First-principles data

Crystal	Space group	Method	Formation energy per atom [eV atom⁻¹]
Ca2P2Se6	P21/c	r2SCAN+rVV10	-1.06